clean (110) facet of W, reaction [C4H12NSi]* + Ta(NMe2)5 → NMe2* + [C4H12NSi]Ta(NMe2)4* (Ta(NMe2)5 = pentakis(dimethylamido)tantalum) at a full inhibitor layer of bis(dimethylamino)dimethylsilane (bound by SiMe2(NMe2)2 → SiC4H12N* + C2H6N*; 1.3 per nm²), 1.48 nm² cell, gas at 10 Pa / transition-state theory on r2SCAN+rVV10 (remark: not checked against measurements; from a constrained structure, not a true saddle; the final products' energy is unknown; with estimated vibrations) / log10 of the net rate per site in s⁻¹, ignoring competing reactions (150 °C): -48.9 / log10 of the net rate per site in s⁻¹, ignoring competing reactions (250 °C): -40.8 / log10 of the net rate per site in s⁻¹, ignoring competing reactions (350 °C): -35.2
clean (0001) facet of Ru, reaction Ru(tmm)(CO)3 → C7H5O3Ru* + H* (by C-H scission; Ru(tmm)(CO)3 = tricarbonyl(trimethylenemethane)ruthenium) at a full inhibitor layer of iodoethane (bound by EtI → C2H4* + I* + ½ H2; 2.5 per nm²), 1.57 nm² cell, gas at 10 Pa / transition-state theory on r2SCAN+rVV10 (remark: not checked against measurements; an unconfirmed saddle; assumes that the H is carried off; with estimated vibrations) / log10 of the net rate per site in s⁻¹, ignoring competing reactions (150 °C): -8.1 / log10 of the net rate per site in s⁻¹, ignoring competing reactions (250 °C): -6.8 / log10 of the net rate per site in s⁻¹, ignoring competing reactions (350 °C): -5.9
disordered RuO$_{2}$ layer on Ru(0001), with 3.8 OH per nm² (a model of ruthenium's native oxide), reaction O-H* + RuO4 → O* and (RuO4·H)*, 1.57 nm² cell, gas at 10 Pa / transition-state theory on rev-vdW-DF2//r2SCAN+rVV10 (remark: this method missed its lab check on sticking probabilities; a structure isn't fully relaxed; includes a rearrangement of the surface; its electronic state is in doubt; one patch of a glass that a learned potential made; other bonds change too; the product can fall back, so it assumes a further step that takes 1 s; with estimated vibrations) / log10 of the net rate per site in s⁻¹, ignoring competing reactions (150 °C): -10.4 / log10 of the net rate per site in s⁻¹, ignoring competing reactions (250 °C): -8.5 / log10 of the net rate per site in s⁻¹, ignoring competing reactions (350 °C): -8.1 / log10 of the net rate per site in s⁻¹, ignoring competing reactions (450 °C): -8.9
a-Si$_{3}$N$_{4}$ with 4.3 NH$_{2}$/nm² and 4.3 NH/nm², reaction N-H* + HfCp(NMe2)3 → N-Hf(C5H5)(NMe2)2* + HNMe2 (HfCp(NMe2)3 = (cyclopentadienyl)tris(dimethylamido)hafnium) at a full inhibitor layer of butyltrihydroxysilane (bound by Si(nBu)(OH)3 + NH2* → SiC4H11O3* + NH3; 3.4 per nm²), 1.16 nm² cell, gas at 10 Pa / transition-state theory on rev-vdW-DF2//r2SCAN+rVV10 (remark: not checked against measurements; from a constrained structure, not a true saddle; its edge-sharing tetrahedra may be unusually reactive; one patch of a glass that a learned potential made; the final products' energy is unknown; the slab has a lower form; with estimated vibrations) / log10 of the net rate per site in s⁻¹, ignoring competing reactions (150 °C): -82.5 / log10 of the net rate per site in s⁻¹, ignoring competing reactions (250 °C): -67.5 / log10 of the net rate per site in s⁻¹, ignoring competing reactions (350 °C): -57.4
amorphous HfO$_{2}$ with 6.7 OH per 100 Å² of surface, reaction [C5H7O2]* + HfCp2Me2 → Me* + [C5H7O2]Hf(C5H5)2Me* (HfCp2Me2 = bis(cyclopentadienyl)dimethylhafnium) at a full inhibitor layer of acetylacetone (enol) (bound by Hacac + OH* → C5H7O2* + H2O; 3.3 per nm²), 1.19 nm² cell, gas at 10 Pa / transition-state theory on optB88-vdW//r2SCAN+rVV10 (remark: not checked against measurements; a higher saddle may lie on the way; a product has no bond to the surface, and might desorb; an unconfirmed saddle; one patch of a glass that a learned potential made; the product can fall back, so it assumes a further step that takes 1 s; with estimated vibrations) / log10 of the net rate per site in s⁻¹, ignoring competing reactions (150 °C): -14.3 / log10 of the net rate per site in s⁻¹, ignoring competing reactions (250 °C): -13.1 / log10 of the net rate per site in s⁻¹, ignoring competing reactions (350 °C): -13.5
bare TiN(100) slab, reaction [CH3O]* + Ru(tmm)(CO)3 → [CH3O]Ru(tmm)(CO)2* + CO (Ru(tmm)(CO)3 = tricarbonyl(trimethylenemethane)ruthenium) at a full inhibitor layer of trimethoxy(propyl)silane (bound by Si(nPr)(OMe)3 → SiC5H13O2* + CH3O*; 1.7 per nm²), 1.78 nm² cell, gas at 10 Pa / transition-state theory on rev-vdW-DF2//r2SCAN+rVV10 (remark: not checked against measurements; from a constrained structure, not a true saddle; its electronic state is in doubt; the constraint may raise the top; the separated products may be too high; with estimated vibrations) / log10 of the net rate per site in s⁻¹, ignoring competing reactions (150 °C): -25.4 / log10 of the net rate per site in s⁻¹, ignoring competing reactions (250 °C): -20.7 / log10 of the net rate per site in s⁻¹, ignoring competing reactions (350 °C): -17.4
amorphous SiO2 with 4.1 OH per nm², carrying the product of O-H* + MoCp2H2 → O-MoH(C5H5)2* + H2, reaction MoH(C5H5)2* + H2 → MoH2(C5H5)2* + H* (with that H on an atom that held the fragment), 1.45 nm² cell, gas at 10 Pa / transition-state theory on r2SCAN+rVV10 (remark: not checked against measurements; a by-product's leaving isn't counted; a product has no bond to the surface, and might desorb; an approximate top, which may be no true saddle; one patch of a glass that a learned potential made; other bonds change too; the precursor's own reaction is doubtful; the product can fall back, so it assumes a further step that takes 1 s; the slab has a lower form) / log10 of the net rate per site in s⁻¹, ignoring competing reactions (150 °C): -10.2 / log10 of the net rate per site in s⁻¹, ignoring competing reactions (250 °C): -8.8 / log10 of the net rate per site in s⁻¹, ignoring competing reactions (350 °C): -9.1 / log10 of the net rate per site in s⁻¹, ignoring competing reactions (450 °C): -9.3
amorphous Ta$_{2}$O$_{5}$ with 4.7 OH per 100 Å² of surface, reaction Hf(NEtMe)4 → Hf(NEtMe)3* + NEtMe* (Hf(NEtMe)4 = tetrakis(ethylmethylamido)hafnium), 1.27 nm² cell, gas at 10 Pa / transition-state theory on r2SCAN+rVV10 (remark: this method missed its lab check on sticking probabilities; crowded by its periodic images; one patch of a glass that a learned potential made; other bonds change too; the product can fall back, so it assumes a further step that takes 1 s; the slab has a lower form; with estimated vibrations) / log10 of the net rate per site in s⁻¹, ignoring competing reactions (150 °C): -3.6 / log10 of the net rate per site in s⁻¹, ignoring competing reactions (250 °C): -3.0 / log10 of the net rate per site in s⁻¹, ignoring competing reactions (350 °C): -4.8 / log10 of the net rate per site in s⁻¹, ignoring competing reactions (450 °C): -6.7
amorphous Al2O3 with 7.2 OH per nm², reaction [C5HF6O2]* + MoO2Cl2 → Cl* + [C5HF6O2]MoO2Cl at a full inhibitor layer of hexafluoroacetylacetone (enol) (bound by Hhfac + OH* → C5HO2F6* + H2O; 2.7 per nm²), less one molecule per cell,, 1.11 nm² cell, gas at 10 Pa / transition-state theory on r2SCAN+rVV10 (remark: not checked against measurements; from a constrained structure, not a true saddle; one patch of a glass that a learned potential made; the constraint may raise the top; the products lie above the transition state; the slab has a lower form; with estimated vibrations) / log10 of the net rate per site in s⁻¹, ignoring competing reactions (250 °C): -7.3 / log10 of the net rate per site in s⁻¹, ignoring competing reactions (400 °C): -6.3 / log10 of the net rate per site in s⁻¹, ignoring competing reactions (550 °C): -5.6
bare Mo(110), reaction Mo(C6H6)2 → C12H11Mo* + H* (by C-H scission) at a full inhibitor layer of aniline (bound by aniline → C6H6N* + ½ H2; 2.6 per nm²), less one molecule per cell,, 1.54 nm² cell, gas at 10 Pa / transition-state theory on rev-vdW-DF2//r2SCAN+rVV10 (remark: not checked against measurements; a structure isn't fully relaxed; with estimated vibrations) / log10 of the net rate per site in s⁻¹, ignoring competing reactions (150 °C): 4.2 / log10 of the net rate per site in s⁻¹, ignoring competing reactions (250 °C): 4.2 / log10 of the net rate per site in s⁻¹, ignoring competing reactions (350 °C): 4.1
clean (111) facet of Cu, reaction Hf(NMe2)4 → C8H23HfN4* + H* (by C-H scission; Hf(NMe2)4 = tetrakis(dimethylamido)hafnium) at a full inhibitor layer of butyl(dimethylamino)dimethylsilane (bound by SiMe2(nBu)(NMe2) → SiC8H20N* + ½ H2; 1.3 per nm²), 1.48 nm² cell, gas at 10 Pa / transition-state theory on rev-vdW-DF2//r2SCAN+rVV10 (remark: not checked against measurements; assumes that the H is carried off; with estimated vibrations) / log10 of the net rate per site in s⁻¹, ignoring competing reactions (150 °C): -13.7 / log10 of the net rate per site in s⁻¹, ignoring competing reactions (250 °C): -12.2 / log10 of the net rate per site in s⁻¹, ignoring competing reactions (350 °C): -11.0
Cu$_{2}$O(100) with 5.6 bridging OH/nm² (model of native copper oxide), reaction O-H* + MoCl5 → O-MoCl4* + HCl at a full inhibitor layer of (dimethylamino)trimethylsilane (bound by SiMe3(NMe2) + H* → SiC3H9* + C2H7N; 2.8 per nm²), less one molecule per cell,, 1.43 nm² cell, gas at 10 Pa / transition-state theory on r2SCAN+rVV10 (remark: not checked against measurements; with estimated vibrations) / log10 of the net rate per site in s⁻¹, ignoring competing reactions (250 °C): 2.2 / log10 of the net rate per site in s⁻¹, ignoring competing reactions (400 °C): 4.0 / log10 of the net rate per site in s⁻¹, ignoring competing reactions (550 °C): 4.0